- La4Se3OAt4 (Cm, monoclinic): HSE06+D3(BJ) average volume per atom 34.9 Å³ per atom
- Sr2ScIn3O8 (Cm, monoclinic): BLYP (remark: doubtful: it includes the strain energy of another functional's geometry) alloy formation enthalpy from the Cmcm parent compounds SrSc2O4 and SrIn2O4 9.635 meV atom⁻¹
- Sr2OsH6 (Fm-3m, cubic): PBEsol ε(0) 10.3
- NbZrCN (R3m, rhombohedral): PET-OMat-S (machine-learned potential) lowest ω_opt(Γ) (< 0 if imaginary) 144.5 1/cm
- ZrCu2Ge (Fm-3m, cubic): r2SCAN E_f -0.12 eV per atom
- Li2TeSeO6F2 (Cm, monoclinic): r2SCAN+D3(BJ) (remark: doubtful) harmonic mean of the directional hole effective masses 6.130 m_0
- RbK2I3 (P-3m1, trigonal): GW (G0W0@HSE06) computed Eg (direct) 6.528 eV
- Li2Al2SSe3 (C2, monoclinic): PET-OMAD-S+D3(BJ) (machine-learned potential) (remark: without LO-TO splitting) highest optical phonon frequency at Γ 419 1/cm